Computed values

crystal; symmetry; theory; remark; result
NaYCoWO6; No. 4; r2SCAN+U; -; "gap slope with pressure -19.3 meV/GPa; calculated gap slope with log volume 2.79 eV; calculated least direct gap slope with log volume 2.47 eV; log moment slope with log volume 0.02; hydrostatic bulk modulus 144 GPa"
Sr4Ga3Si; No. 25; r2SCAN meta-GGA; metallic, and in good metals electrons carry most of the heat; "bulk over shear modulus 1.57; longitudinal sound speed 3.99 km/s; transverse sound speed 2.34 km/s; mean sound speed 2.60 km/s; Debye temperature 248 K; minimum lattice thermal conductivity 0.50 W/(m K)"
InSnF6; Fm-3m; r2SCAN meta-GGA; -; "mean Bader basin volume (In) 12.1 Å³; mean Bader basin volume (Sn) 12.2 Å³; mean Bader basin volume (F) 17.3 Å³"
Pd3Zn2Al2; R-3m; r2SCAN meta-GGA; -; "electrons per atom (filled shells, Pd 4d) 9.4; band centre from the Fermi level (filled shells, Pd 4d) -3.85 eV; electrons per atom (filled shells, Zn 3d) 10; band centre from the Fermi level (filled shells, Zn 3d) -7.23 eV; electrons per atom (filled shells, Al 3p) 2.3; band centre from the Fermi level (filled shells, Al 3p) -3.81 eV"
FeNi2Rh9; No. 123; r2SCAN meta-GGA; -; "mean Bader basin volume (Fe) 9.8 Å³; mean Bader basin volume (Ni) 10.3 Å³; mean Bader basin volume (Rh) 14.3 Å³"
BaIn2GaGe; Imm2; r2SCAN meta-GGA; -; "electrons per atom (filled shells, Ba 5p) 5.9; band centre from the Fermi level (filled shells, Ba 5p) -14.40 eV; electrons per atom (filled shells, In 5s) 1.1; band centre from the Fermi level (filled shells, In 5s) -6.06 eV; electrons per atom (filled shells, In 5p) 2.2; band centre from the Fermi level (filled shells, In 5p) -3.47 eV"
NH2TeF5; No. 4; r2SCAN+rVV10; -; distance to the next valence band 0.00 eV
Sc3ZrNi2; No. 26; r2SCAN meta-GGA; -; "nearest neighbours (Zr–Ni) 2.49 Å; nearest neighbours (Sc–Ni) 2.51 Å"
Pd3CuAg2; Cmmm; r2SCAN meta-GGA; -; "unscreened plasma energy of free electrons 6.52 eV; least unscreened plasma energy over polarisations 6.20 eV; plasmonic quality −ε1/ε2 at 633 nm 0.55; sunlight absorbed by an opaque piece 34 %; daylight through a 10 nm film 32 %; width of hyperbolic range 0.00 eV"
Fe6Ni5Cu; No. 65; r2SCAN + SOC; -; "orbital moments (spins along c, Cu) 0.009 μB; orbital moments (spins along a, Cu) 0.009 μB"
Mg5Pd6Cu; Immm; r2SCAN meta-GGA; -; "interband ε2 (0.5 eV) 46; interband ε2 (0.75 eV) 27; interband ε2 (1 eV) 17; interband ε2 (1.25 eV) 12; interband ε2 (1.5 eV) 12; interband ε2 (2 eV) 11"
C28H36S2; P-1; r2SCAN+rVV10; -; "electron density of states mass 4.8 m_e; effective density of conduction states at 300 K 2.7e+20 per cm³; distance to the next conduction band 0.19 eV; hole mass 4.3 m_e; hole density of states mass 6.4 m_e; effective density of valence states at 300 K 4e+20 per cm³"
AgWSbO6; No. 163; r2SCAN meta-GGA; -; "electron mass (in the ab plane) 0.47 m_e; electron mass (along c) 7.1 m_e"
BaCu6Si2; P4/mmm; r2SCAN meta-GGA; -; "width of hyperbolic range 0.00 eV; mean interband ε2 from 800 to 2500 nm 30"
YbAuIn; P-62m; r2SCAN meta-GGA; -; "mean Bader basin volume (Yb) 16.8 Å³; mean Bader basin volume (Au) 28.6 Å³; mean Bader basin volume (In) 23.5 Å³"
SrYCuSe3; No. 11; HSE06 hybrid DFT; -; "calculated least direct gap 1.49 eV; calculated band gap with spin-orbit coupling 1.48 eV"
Y3Zr3NiTe2; No. 189; r2SCAN meta-GGA; -; "permittivity at 633 nm (ε1) 2.5; permittivity at 633 nm (ε2) 18"
PbZn(SeO4)2; R-3; r2SCAN shifted to the HSE06 gap; -; "onset of direct absorption at 1 per μm 5.58 eV; calculated onset above band gap 0.45 eV; onset of direct absorption at 10 per μm 6.08 eV; direct absorption at 589 nm 0.00 per μm; efficiency of an ideal solar cell 0.5 μm thick by direct absorption 0.0 %"
Cd2OSe; No. 62; HSE06 hybrid DFT; -; calculated band gap 0.41 eV
Sr3MgGe2O8; No. 164; r2SCAN meta-GGA; -; bulk modulus 102 GPa
Fe4Co3; No. 166; r2SCAN meta-GGA; -; mean interband ε2 from 800 to 2500 nm 19
KMgVBr6; No. 15; r2SCAN+U+rVV10 shifted to the HSE06 gap; -; "refractive index at long wavelengths 1.82; electronic permittivity 3.33; refractive index at 589 nm 1.89; birefringence at long wavelengths 0.032; birefringence at 589 nm 0.050; onset of direct absorption at 1 per μm 2.71 eV"
PdSn5; No. 140; r2SCAN meta-GGA; -; "nearest neighbours (Pd–Sn) 2.85 Å; nearest neighbours (Sn–Sn) 3.02 Å"
Sc2ZrZn8; No. 71; r2SCAN meta-GGA; -; "reflectance (450 nm) 52 %; reflectance (550 nm) 53 %; reflectance (633 nm) 55 %; reflectance (650 nm) 54 %"